DFT results

Ba3 Ir1 Pt1 (space group R-3m, #166) by r2SCAN+rVV10 => minimum Ir–Ir interatomic distance 2.56 Å, closest Ba–Pt contact distance 3.08 Å, closest Ba–Ir contact distance 3.30 Å
Ag1 Cl6 Li1 Mn1 (space group P-31c, #163) by r2SCAN+U => closest Mn–Cl contact distance 2.33 Å, closest Li–Cl contact distance 2.52 Å, closest Ag–Cl contact distance 2.68 Å
Ga2 Sn1 Sr5 (space group I4/mcm, #140) by r2SCAN => minimum Ga–Ga interatomic distance 2.49 Å, closest Sr–Ga contact distance 3.36 Å, closest Sr–Sn contact distance 3.57 Å
Cu2GaF6 (space group Pnnm) by r2SCAN => closest Ga–F contact distance 1.89 Å, closest Cu–F contact distance 1.98 Å
Fe2RhIr9 (space group P4/mmm) by r2SCAN => closest Fe–Ir contact distance 2.68 Å, minimum Ir–Ir interatomic distance 2.69 Å, closest Rh–Ir contact distance 2.70 Å
Au3 La1 Ni2 (space group P6/mmm, #191) by r2SCAN => closest Ni–Au contact distance 2.63 Å, closest La–Ni contact distance 3.15 Å
K1 Li1 Pa1 S3 (space group P2<sub>1</sub>/m, #11) by r2SCAN+rVV10 => closest Li–S contact distance 2.41 Å, closest Pa–S contact distance 2.65 Å, closest K–S contact distance 3.29 Å
RhIrIn2 (space group Fm-3m) by r2SCAN => closest Ir–In contact distance 2.78 Å, closest Rh–In contact distance 2.78 Å
Ti3Ni3Pt2 (space group Pmmm) by r2SCAN => closest Ti–Ni contact distance 2.58 Å, closest Ni–Pt contact distance 2.63 Å
Cl7 K2 O5 Os3 (space group C2/c, #15) by r2SCAN => closest Os–O contact distance 1.84 Å, closest Os–Cl contact distance 2.37 Å, closest K–Cl contact distance 3.06 Å
Fe1 Ti3 (space group Cmcm, #63) by r2SCAN => closest Ti–Fe contact distance 2.42 Å
Pt1 S6 Te2 (space group C2/m, #12) by r2SCAN+rVV10 => closest Pt–S contact distance 2.36 Å, closest Te–S contact distance 2.55 Å